First-principles data

r2SCAN with HSE06 band edges run on ordered Mg0.5Zn0.5O [Pmc21], P-on-O substitution, ordered alloy, lattice site 2a, coordination shell Mg ×2, Zn ×2 at avg. 1.98 Å (remark: such peaks were too low in GaN; this method missed its lab check on levels) finished: PL peak position for radiative hole capture by the -1 charge state = 2.09 eV